1. Sn6As2PSe6 (C2/m): rev-vdW-DF2 theoretical density 6.016 g/cm^3, average distance from each atom to its closest neighbor 2.766 Å, lattice constant a 6.859 Å, b-axis length 11.88 Å, c-axis lattice parameter 9.542 Å, ∠(a, c) of the conventional cell 103.9 degrees